Simulation summary

r2SCAN+rVV10 predicts that Pd2SnBi (012) [Pmmn] has a surface formation energy of 1.03 J m-2. DD-r2SCANH with spin-orbit coupling gives SnSeS [P21/c] an excess of the smallest direct bandgap over the fundamental bandgap at the DD-r2SCANH level of 0.00 eV. r2SCAN+rVV10 gives Zn2SiTe4 [I-42m] a cell volume per atom of 29.8 Å3/atom. DFT-r2SCAN predicts that PrCu2Sn2 [P4/nmm] (remark: 4f levels left out) has a computed bandgap energy of 0.00 eV. DFT-r2SCAN gives CoNiPt2 [P4/mmm] a total magnetic moment per atom of 0.93 μB per atom. strained cells' stresses (r2SCAN) gives LiAlSe2 [Pna21] a longitudinal modulus CL as entered in AMSET of 66 GPa. DFT-r2SCAN gives Bi6SeO12 [R-3] a K0 of 77 GPa. HSE06+D3 predicts that CuIn3Se5 [P1] has an E_f of -0.58 eV atom⁻¹. DFT-r2SCAN predicts that ScMg3Rh4 [R-3m] has an E_f of -0.68 eV atom⁻¹. strained cells' levels (r2SCAN, without spin-orbit coupling) gives ZrS2 [P-3m1] an electron DP constant of 3.5 eV. Boltzmann equation in r2SCAN gives CuAlTeS [I212121] a Wigner coherence term as a fraction of the total lattice thermal conductivity at room temperature (r2SCAN, Boltzmann transport) of 2.82 %, a κL,max/κL,min at room temperature (r2SCAN, BTE) of 1.04, a lowest directional κL at room temperature (r2SCAN) of 3.86 W/m-K, a mean fractional phonon linewidth at room temperature from r²SCAN Boltzmann transport calculations of 3.86 % and an average κL at room temperature (BTE, r2SCAN) of 3.93 W/m-K. DFT-r2SCAN predicts that rock-salt NbC [Fm-3m] has a total magnetic moment per atom of 0.00 μB per atom. Meep, on r2SCAN+rVV10 gives GdRuGa3 [Pm-3m] a wire grid polarizer contrast ratio at 193 nm of 19.1 dB and a wire-grid polarizer transmittance at 193 nm of 32 %. Boltzmann transport at a constant relaxation time (r2SCAN's bands fitted to HSE06's, with spin-orbit coupling) gives kesterite Ag2ZnGeS4 [I-4] (temperature: 600, bands: hse06, doping: 19) a thermopower at 600 K for 10¹⁹ cm⁻³ hole doping within the constant scattering time approximation of 542 μV K⁻¹, a hole inertial (conductivity) effective mass at 600 K for p = 10¹⁹ cm⁻³ of 1.48 m_0, a p-type complexity factor Nv*K* at 600 K and p = 10¹⁹ cm⁻³ of 3.4, a peak thermoelectric power factor (PF) for holes at 600 K with a constant relaxation time of 10 fs of 46.0 μW/(cm K²), a (S²σ)_max for hole doping along the highest-PF axis (CRTA, τ = 10 fs, T = 600 K) of 53.4 μW/(cm K²) and a p-type power factor anisotropy at 600 K (best-axis peak over worst-axis value at the same doping) of 1.7. linear response in r2SCAN predicts that V5C2 [C2/c] has a total EPC strength of 0.30. DFT-r2SCAN gives LaGa2Al2 [I4/mmm] an E_f of -0.55 eV atom⁻¹. r2SCAN with independent particles and HSE06's gap, at long wavelengths predicts that Pb3ZnNb2O9 [Cm] (gap: HSE06, wavelength: 589, thickness: 500) has an index of refraction n(λ → ∞) at the independent-particle level of 2.365 and an IPA birefringence Δn(0) in the static limit of 0.081. As measured, Pb3ZnNb2O9 (perovskite) has a refractive index of 2.5 (single crystal, at 632.8 nm, in the basal plane, 293 K). As measured, Pb3ZnNb2O9 (rhombohedral, R3m) has a size of the birefringence of 0.013 (single crystal, 298 K, optically positive, no applied field). DFT-r2SCAN gives Sc2GeSe (10-17) [R-3m] a work function φ of 4.30 eV. DFT-r2SCAN predicts that LaPdGa6 [P4/mmm] has a ρph(300 K) along the best-conducting direction (r2SCAN) of 19.51 μΩ-cm, a ρ_max/ρ_min over crystal directions in r2SCAN of 2.29, an electrical resistivity due to phonon scattering at 77 K, calculated with Ziman's formula and the r2SCAN functional of 4.56 μΩ-cm, a temperature coefficient of the phonon-limited resistivity at room temperature in r2SCAN of 0.351 % per K, a Drude momentum relaxation time at room temperature calculated with r²SCAN of 9.1 fs and a ħω_p (r²SCAN) of 4.72 eV. r2SCAN+rVV10 predicts that ZrSn2 [Fddd] has an E_f of -0.49 eV atom⁻¹. r2SCAN+rVV10 predicts that CdAl4As4Se [R3m] has a lattice thermal conductivity κa at room temperature from r2SCAN BTE calculations of 20.89 W/m-K, a phonon thermal conductivity along b at room temperature from r²SCAN Boltzmann transport calculations of 20.89 W/m-K, a c-axis lattice thermal conductivity at room temperature from the Boltzmann transport equation with r2SCAN of 5.32 W/m-K, a phonon MFP at 50% of cumulative κL at room temperature from the Boltzmann transport equation with r2SCAN of 74.1 nm, an isotope-pure κph at room temperature, averaged over directions (BTE, r2SCAN) of 15.83 W/m-K and a fractional four-phonon contribution to the inverse lifetime of heat-carrying phonons at room temperature from Boltzmann transport theory at the r2SCAN level of 16.0 %. DFT-r2SCAN gives Zn2SiO4 phase IV an εs of 8.1. Experimentally, Zn2SiO4 (willemite, R-3) has a static permittivity of 6.5 (ceramic, microwave frequency, up to 97% dense, sintered at 1340 C). DFT-PBEsol predicts that Pd7Se2 [P21/c] has a K0 of 165 GPa. DFT-r2SCAN gives PtAu7 [Fm-3m] a cell volume per atom of 17.2 Å3/atom. strained cells' levels (r2SCAN, without spin-orbit coupling) gives CaGeSe2 [Pm] a valence-band deformation potential of 3.1 eV. first-order quasi-harmonic phonons in HSE06 (with r2SCAN's k-mesh correction) gives BaRh6B4 [P6/mmm] a mean atomic volume at room temperature from the HSE06 hybrid functional with lattice vibrations included of 14.31 Å3/atom and a fraction of the positive contribution to thermal expansion canceled by modes with negative Grüneisen parameters at room temperature (HSE06) of 0.00 %. DFT-r2SCAN predicts that HgZn3Te4 (110) [I-42m] has a surface formation energy of 0.27 J m-2. DFT-r2SCAN gives CaIr2Al10 [Cmcm] a K0 of 122 GPa. r2SCANh gives AgAlSnS4 [I-4] a computed direct band gap of 2.90 eV, a mass density of 3.75 g cm⁻³ and a decomposition energy (negative if stable) of 25 meV/atom. DFT-r2SCAN predicts that Na2Ca2Si5O13 [P-1] has an electronic part of the relative permittivity at the r²SCAN level of 2.55. DFT-PBEsol gives Pd3Zn5 [P4/mmm] an E_f of -0.43 eV atom⁻¹. an optimally tuned hybrid (PBE-based) predicts that AgIn5S8 [F-43m] has an optimally tuned αSR of 24.5 % and a spread of the Wannier function used for tuning of 2.52 Å².